- Ti2GaC MAX phase in P63/mmc, V substituting for Ti, 1 in 16: MS-PBEl (remark: doubtful: it includes the strain energy of another functional's geometry) substitution energy 0.4 eV
- InTi3O in Cmcm, neutral oxygen vacancy, 30-site supercell, all Δμ = 0 relative to the elemental phases: DFT (PBEsol) formation energy 6.2 eV
- CoIrTa4 in P4/mcc, (101) surface, d_slab = 5.9 Å: hybrid DFT (HSE06) density of states within about 0.2 eV of the Fermi level 0.726 states/eV per atom
- VMo2O6 in P42/mnm, neutral molybdenum vacancy, 36 atoms/cell: hybrid DFT (HSE06) (remark: doubtful) net spin moment of the cell 4 μB, largest spin moment on one atom 1.754 μB
- Ir5WTi6 in Cmmm, neutral iridium vacancy (site 2 of 3), 36 atoms/cell: DFT (r2SCAN) density of states within about 0.4 eV of the Fermi level 0.684 states/eV per atom
- SnZnNi6 in P-6m2, silver substituting for nickel (site 2 of 2), on 1 of 18 sublattice sites: DFT (PBEsol) (remark: doubtful) spin polarisation near the Fermi level -10.70 %, net spin moment of the cell 1.627 μB
- TaNb2TiC4 in P4/mmm, neutral carbon vacancy (next to 2 Nb, 2 Ta and 2 Ti), 32 atoms/cell: r2SCAN+SOC density of states within about 0.4 eV of the Fermi level 0.323 states/eV per atom
- W3B in Cmcm, neutral B vacancy, 24-atom cell: DFT (r2SCAN) density of states within about 0.4 eV of the Fermi level 0.539 states/eV per atom
- Ga8Ge in C2/m, lithium substituting for gallium (next to 8 Ga and 1 Ge), on 1 of 24 sublattice sites: hybrid DFT (HSE06) density of states within about 0.4 eV of the Fermi level 0.341 states/eV per atom
- Zr6AlC4 in P21/m: BLYP density of states within about 0.4 eV of the Fermi level 0.377 states/eV per atom
- AuIr2Si2 in I4/mmm: PET-OMAD-S (machine-learned potential) formation energy -0.5 eV/atom
- AlMn in Pmma, (100) surface, d_slab = 21.3 Å: DFT (r2SCAN) density of states within about 0.2 eV of the Fermi level 0.529 states/eV per atom, spin polarisation near the Fermi level -36.84 %, largest spin moment on one atom 3.785 μB
- Pd2ScMg2 in P-3m1: TM density of states within about 0.4 eV of the Fermi level 0.555 states/eV per atom
- Ni2CoMoSi5 in Imm2, (100) surface, d_slab = 7.6 Å: hybrid DFT (HSE06) density of states within about 0.2 eV of the Fermi level 0.271 states/eV per atom
- CaTi2Ga4 in I4/mmm: DFT (PBEsol) density of states within about 0.2 eV of the Fermi level 0.770 states/eV per atom, shear modulus (Hill average) 54.00 GPa, Young's modulus (Hill average) 134.9 GPa, elastic constant C11 148.6 GPa, elastic constant C12 69.14 GPa, elastic constant C13 66.21 GPa
- Nb4GeC2Sb in P-6m2, silicon substituting for germanium, on 1 of 4 sublattice sites: r2SCAN+rVV10 substitution energy 0.0 eV
- InSc4C2S in P-6m2, (11-20) surface, d_slab = 5.0 Å: DFT (r2SCAN) density of states within about 0.2 eV of the Fermi level 0.363 states/eV per atom
- Ca4Ag2ZnGa in R-3m, (11-20) surface, 10.3 Å film: GAM density of states within about 0.2 eV of the Fermi level 0.726 states/eV per atom
- Hf3ZrTi2N6 in P4/mmm, neutral N vacancy (next to 2 Hf and 4 Ti), 48-atom cell, from the pure elements: DFT (PBEsol) formation energy 2.9 eV
- CoCuBaF6 in C2: DFT (PBEsol) largest spin moment on one atom 2.750 μB
- trirutile-type Bi2MgO6, (001) surface, d_slab = 14.7 Å: DFT (PBEsol) surface energy 1.7 J/m2
- MgScZr in I4mm, (110) surface, 11.3 Å film: DFT-LDA work function 2.9 eV
- Pt8Te in I4/mmm: TM density of states within about 0.4 eV of the Fermi level 0.938 states/eV per atom
- Sn2PbSe2Te in P3m1, antimony substituting for tin (next to 3 Se and 3 Te), on 1 of 8 sublattice sites: r2SCAN+rVV10 calculated gap between filled and empty levels 0.000 eV